Computed values

formula, symmetry, theory, in-plane electron effective mass [m0], m*_DOS (electrons) [m0], effective density of states for electrons at T = 300 K [cm^-3], gap to the next-higher conduction band [eV], hole mass [m0], in-plane m_h* [m0]
KF·2H2O, Pmc21, r2SCAN+rVV10, 0.57, 0.56, 1.1e+19, 1.83, 6.9, 5.8
CaSbS2I, C2/m, r2SCAN+rVV10, 0.33, 1.3, 3.7e+19, 0.81, 1.1, 1.1